* C15 ScNi2, strained +5.4% in shear between [110] and [001]: DFT (PBEsol) mean distance to the nearest neighbour 2.503 Å, shortest distance from Sc to its first shell of neighbours 2.759 Å, longest distance from Sc to its first shell of neighbours 2.985 Å
* AuAg2Cu2In7 [P2], (001) in-plane biaxial strain of -1%: DFT (PBEsol) density of states within about 0.4 eV of the Fermi level 0.355 states/eV per atom, mean in-plane stress, positive in tension -1.237 GPa
* ordered Cd0.5Zn0.5SnO2 [P4mm]: r²SCAN+rVV10 density 6.691 g/cm³, mean distance to the nearest neighbour 2.132 Å, lattice constant a 3.902 Å, lattice constant c 7.809 Å, mean distance from the Cd site to its 4 nearest neighbours 2.209 Å
* In8PAs7 [R3], +0.75% uniaxial strain along [1-100]: DFT (PBE) volume 27 Å³/atom
* ZrW3O8 [P1], in the Hf3ZrO8 lattice: DFT (PBEsol) density of states within about 0.4 eV of the Fermi level 0.586 states/eV per atom
* hexagonal La2O3, (0001) in-plane biaxial strain of -0.8%: r2SCAN meta-GGA calculated smallest direct gap 4.361 eV; vs measured: La2O3 (C-form, Ia-3): optical gap 5.6 eV (film, onset of strong absorption, UV absorption edge)
* ordered GeS0.25Se0.75 [Pm], ε_[100] = +1%, uniaxial: rev-vdW-DF2 volume 23 Å³/atom
* W, ε_biax = -1.5% in the (110) plane, all other strains zero: EAM (force field) energy relative to the unstrained cell 17.16 meV/atom, mean in-plane stress, positive in tension -13.51 GPa
* SrFeNO2 [P4/mmm], under 7.5 GPa pressure: DFT (PBEsol) lattice constant a 3.865 Å, lattice constant c 3.518 Å, density 5.988 g/cm³, mean distance to the nearest neighbour 1.999 Å, shortest distance from O to its first shell of neighbours 1.932 Å, longest distance from O to its first shell of neighbours 1.932 Å
* AuCu3Sn4 [C2/m]: DFT (PBE) density of states within about 0.2 eV of the Fermi level 0.315 states/eV per atom
* Ga2B3N3As2 [Cm]: DFT (PBE) calculated smallest direct gap 0.911 eV
* Au2CuIn [P4/mmm]: PET-MAD-S 1.6 (machine-learned potential) volume 17 Å³/atom